{"compound": "Si(111):H with one H per top Si", "system": "etch step (*Si)2SiF2 + HF(g) → (*Si)SiF3 + *SiH (HF breaking the Si-Si back bond; once the site has reacted with 1 HF), 1.15 nm² supercell", "method": "ωB97M-V//r2SCAN+rVV10 with a CCSD(T) cluster correction", "remark": "not checked against measurements", "adsorption energy before reaction (negative if bound) [eV]": -0.24, "reaction energy (from the separated reactants to the product) [eV]": -1.27}
{"compound": "amorphous SiO₂ with a surface OH density of 4.1 nm⁻²", "system": "etch step (*O)2Si(OH)2 + H2O(g) → (*O)Si(OH)3 + *OH (H2O breaking the Si-O back bond, with a neighbouring group of the surface as the proton's relay; once the site has reacted with 1 H2O), scission of the 1.63 Å bond at the Si with starting Si-O bonds of 1.61, 1.63, 1.63 and 1.63 Å, in-plane cell area 1.45 nm²", "method": "r2SCAN+rVV10", "remark": "not checked against measurements; one patch of a glass that a learned potential made; one site of one small amorphous model; the surface is metastable, as it has a lower form", "adsorption energy before reaction (negative if bound) [eV]": -0.77, "reaction energy (from the separated reactants to the product) [eV]": -0.35}
{"compound": "4H-SiC (0001̄) surface with the remaining sites H-covered", "system": "reaction SiH2Cl2(g) → SiH2Cl* + Cl* (dissociative adsorption) at two neighbouring top atoms (bare C and bare C), 0.98 nm² supercell", "method": "r2SCAN+rVV10", "remark": "not checked against measurements", "adsorption energy before reaction (negative if bound) [eV]": -0.37, "reaction energy (from the separated reactants to the product) [eV]": -2.78}
{"compound": "adsorbate-free W(110)", "system": "etch step SF6(g) → 3 F (each on 1 W) + SF3 (near the surface, with no covalent bond to it), where the SF3 is held as a cation (SF6 breaking its S-F bond), 1.13 nm² supercell", "method": "rev-vdW-DF2//r2SCAN+rVV10", "remark": "not checked against measurements", "adsorption energy before reaction (negative if bound) [eV]": -0.19, "reaction energy (from the separated reactants to the product) [eV]": -4.48}